First-principles data

1. amorphous SiO2 with 4.1 OH per nm², reaction O-H* + SiH3(NSi2H6) → O-SiH2(NSi2H6)* + H2 (first ligand exchange), 1.45 nm² cell: ωB97M-V//r2SCAN+rVV10 with a CCSD(T) cluster correction (remark: not checked against measurements; one patch of a glass that a learned potential made) reactant adsorption energy (negative if bound) -0.77 eV, overall reaction energy, from separated reactants to separated products -1.40 eV, E_rxn with the gaseous product still adsorbed, relative to the separated reactants -1.46 eV, energy of desorption of the gaseous product 0.06 eV
2. H-terminated Si(110) (one H per surface Si atom), etch step H2O2(g) → H2O (near the surface, with no covalent bond to it) + O (on the site's own Si and its neighbour Si), with the surface's Si-Si parted (the first reaction of H2O2 near the Si-Si back bond of (*Si)(*SiH)2Si(OH)), 1.25 nm² cell: rev-vdW-DF2//r2SCAN+rVV10 (remark: not checked against measurements) E_ads of the reactant (negative if bound) -0.38 eV, energy of the product state with respect to the non-interacting reactants -4.93 eV
3. (0001) surface of β-Si3N4 with 6.0 NH2 nm⁻² and 6.0 NH nm⁻², etch step (*N)2(*NH)SiF + HCOOH(g) → (*N)2SiF(OCHO)···*NH2 (HCOOH adding across the Si-N back bond (to *NH)), 1.50 nm² cell: HSE06-D3(BJ)//r2SCAN+rVV10 (remark: not checked against measurements) reactant adsorption energy before reaction (negative means binding) -0.66 eV, reaction energy ΔE_r from the isolated reactants to the product 0.50 eV, reaction energy from the separated reactants to the product, at the best site found 0.45 eV
4. Si0.5Ge0.5(100)-(2×1):H (one H per dimer atom), etch step (*Ge)(*GeH)(*Si)SiH + H2O(g) → (*Ge)(*GeH)SiH(OH) + *SiH (H2O breaking the Si-Si back bond), at the Si that starts bonded to H at 1.49, Si at 2.36, Ge at 2.40 and Ge at 2.45 Å, whose 2.36 Å bond breaks, 1.22 nm² cell: HSE06-D3(BJ)//r2SCAN+rVV10 (remark: not checked against measurements; one random arrangement of the alloy) E_ads of the reactant (negative if bound) -0.24 eV, energy of the product state with respect to the non-interacting reactants -0.05 eV, reaction energy from separated reactants to product at the most favorable site found -0.11 eV